We ran optB88-vdW//rev-vdW-DF2 on an adlayer of atomic F on Al/Cu-terminated θ-CuAl2(101) (1.41 nm² cell) (remark: not checked against measurements; lies above a mixture of thinner and denser layers in rev-vdW-DF2) and found that its E_form per adsorbate (mean, 4.3 nm⁻², F2(g) reference) is -4.28 eV.
We ran rev-vdW-DF2 on an adlayer of Cp on Al/Cu-terminated η2-CuAl(001) (axes b < c < a) (A = 1.23 nm²) (remark: not checked against measurements) and found that its average formation energy per adsorbate at a coverage of 0.8 nm⁻², relative to gas-phase CH4 and H2 is 4.78 eV, its average formation energy per adsorbate at a coverage of 1.6 nm⁻², relative to gas-phase CH4 and H2 is 4.86 eV, its average formation energy per adsorbate at a coverage of 2.4 nm⁻², relative to gas-phase CH4 and H2 is 4.87 eV, its average formation energy per adsorbate at a coverage of 3.2 nm⁻², relative to gas-phase CH4 and H2 is 5.03 eV, its average formation energy per adsorbate at a coverage of 4.1 nm⁻², relative to gas-phase CH4 and H2 is 5.35 eV and its average formation energy per adsorbate at a coverage of 4.9 nm⁻², relative to gas-phase CH4 and H2 is 5.59 eV.